Calculated properties

trigonal CsAuIn2S4 in P-3m1, no. 164 / r2SCAN+rVV10 / formation energy: -0.81 eV/atom